Calculated properties

When O vacancy with 2 added H atoms near the amorphous HfO$_{2}$/amorphous In$_{3}$GaZn$_{2}$O$_{8}$ interface (0.5 Å from interface 2 on the amorphous In$_{3}$GaZn$_{2}$O$_{8}$ side) is calculated with r2SCAN meta-GGA (remark: one site in one model; shallow levels aren't counted; the passivant doesn't stay bonded at the defect; the defect moves or rebonds away from this site; its depth differs with its charge), the stable charge across the gap of amorphous In3GaZn2O8 is 4 e. We ran HSE06 hybrid DFT on O-vacancy defect near the interface of an amorphous Al$_{2}$O$_{3}$ film on amorphous In$_{3}$GaZn$_{2}$O$_{8}$ (site with 1 Ga, 2 In and 1 Zn neighbors in amorphous In$_{3}$GaZn$_{2}$O$_{8}$, 3.9 Å away from interface 1) (remark: one site in one model; shallow levels aren't counted; the defect moves or rebonds away from this site; a lower structure may be missing) and found that its stable charge across the gap of amorphous In3GaZn2O8 is 2 e.